First-principles data

Formula, Symmetry, Case, Method, Remark, Result
Au1 Sb1 Sr2, "Fm3̄m, no. 225", -, DFT-r2SCAN, -, average volume per atom 30.7 Å^3/atom
Al1 Ga2, "P4/mmm, no. 123", -, DFT-r2SCAN, -, length of lattice vector a 2.893 angstrom; unit-cell parameter c 6.328 angstrom; density 5.219 g/cm3; mean nearest-neighbour distance 2.634 angstrom
RhCu2Ga, P4/mmm, -, DFT (LDA), "doubtful: differences from other cells or methods may come from unequal k-meshes, smearings or other settings", lowest Γ-point phonon frequency excluding acoustic modes (imaginary reported as negative) 146.6 cm⁻¹
Zr3TiV2C6, P3m1, -, DFT-PBEsol, without LO-TO splitting, highest optical phonon frequency at Γ 699 cm⁻¹
Ru1 Ta5, "Cmmm, no. 65", -, DFT-r2SCAN, -, formation energy from the elements -0.20 eV per atom
Ca2 La1 Mg3, "P4/mmm, no. 123", -, DFT-PBEsol, -, density of states within about 0.2 eV of the Fermi energy 1.014 states/eV per atom; Drude plasma energy ħω_p averaged over directions 3.007 eV; in-plane Drude plasma frequency 3.258 eV; unscreened plasma frequency along c 2.429 eV; orientation-averaged ρλ product 18.33 10⁻¹⁶ Ω m²; resistivity–mean free path product in the basal plane 15.74 10⁻¹⁶ Ω m²
HfAl2Mn3, P4/mmm, -, PBEsol+SOC, -, net magnetic moment μ 1.22 μB/atom
BaSr3Ni4Si4, I4mm, -, N12, -, density of states within about 0.4 eV of the Fermi energy 0.684 states/eV per atom
As1 Cs2 F6 Rb1, "Fm3̄m, no. 225", +1.6% [110] uniaxial strain, WC, -, theoretical smallest valence-to-conduction band gap at the same k-point 4.506 eV
In1 K1 S1, "P2₁/m, no. 11", -, DFT-PBEsol, doubtful, m_e* 0.40 m_e
Au1 Pt2, "P3̄m1, no. 164", -, r2SCAN+SOC, -, density of states within about 0.2 eV of the Fermi energy 1.024 states/eV per atom; Fermi velocity averaged over the Fermi surface 4.127 10⁵ m/s
Mn2HfGeN4, Cm, -, AM05, not the ground state, density of states within about 0.2 eV of the Fermi energy 0.158 states/eV per atom; spin polarisation in the vicinity of the Fermi level 94.48 %; maximum site-projected spin moment 4.240 μB